Calculated properties

Q: What does r2SCAN give for Ni4Sc3Zn2 in C2/m, No. 12?
A: The elastic-constant Debye temperature T_D is 351.7 K.

Task: estimate the LDA result for F6LiRb2Rh in Fm-3m, No. 225.
Answer: heat of formation -2.59 eV/atom